Computed values

Within HSE06, interstitial O near the interface of amorphous ZrO2 on amorphous Al2O3 (2.6 Å into the amorphous Al2O3 from interface 2, bonded to 2 Al + 1 O at charge +2, bonded to 3 Al at charge -2) (remark: one site in one model; a metastable level; the glass itself may hold the carrier; this method missed its lab check) is found to have a (+1/0) charge transition level above the a-ZrO<sub>2</sub> VBM of 0.84 eV, an energy from the +1/0 transition level up to the amorphous ZrO<sub>2</sub> CBM of 4.22 eV, a (+1/0) charge transition level above the a-Al<sub>2</sub>O<sub>3</sub> VBM of 0.53 eV and an energy from the +1/0 transition level up to the amorphous Al<sub>2</sub>O<sub>3</sub> CBM of 4.91 eV.